First-principles data

Compound & Case & Method & Remark & Result \\
\hline
H$_{2}$PO$_{4}$⁻-induced splitting of SiF$_{3}$-OSi(OH)$_{3}$ (SiO$_{2}$ model cluster) at its Si–O bond under aqueous conditions & 3 further explicit waters, etchant at 1 mol/L, associative path & PBE0-D3(BJ)/SMD//B3LYP-D4 & this method missed its lab check; the change with temperature is unreliable & log10 of the Eyring rate per bond in s⁻¹ (80 °C, 1 mol/L of etchant) 6.6; log10 of the Eyring rate per bond in s⁻¹ (160 °C, 1 mol/L of etchant) 7.7 \\
the aqueous cleavage of the Ge-H bond of GeH(GeH3)2-H (a cluster model of germanium) by HF with H3O⁺ & 3 further explicit waters, etchant at 1 mol/L, its parts already together, direct path with no adduct & r²SCAN-D4/SMD//B3LYP-D4 & this method missed its lab check; the change with temperature is unreliable; ωB97M-V's barriers for Ge and SiGe are far above those from measured etch rates & log10 of the Eyring rate per bond in s⁻¹ (80 °C, 1 mol/L of preassociated etchant) -6.5 \\
the aqueous oxidation of the Ge-H bond of Ge(GeH3)(OH)2-H (a cluster model of germanium) by HO2⁻ & 3 further explicit waters, etchant at 1 mol/L, multistep oxidation & PBE0-D3(BJ)/SMD//B3LYP-D4 & this method missed its lab check; the change with temperature is unreliable; ωB97M-V's barriers for Ge and SiGe are far above those from measured etch rates & log10 of the Eyring rate per bond in s⁻¹ (80 °C, 1 mol/L of etchant) -2.1 \\
HF attack on a GeH(SiH$_{3}$)$_{2}$-SiH$_{3}$ cluster representing SiGe with Ge–Si bond rupture in aqueous medium & 3 further explicit waters, etchant at 1 mol/L, direct path with no adduct & LC-ωPBE-D3(BJ)/SMD//B3LYP-D4 & this method missed its lab check; the change with temperature is unreliable; ωB97M-V's barriers for Ge and SiGe are far above those from measured etch rates & log10 of the Eyring rate per bond in s⁻¹ (80 °C, 1 mol/L of etchant) -17.4 \\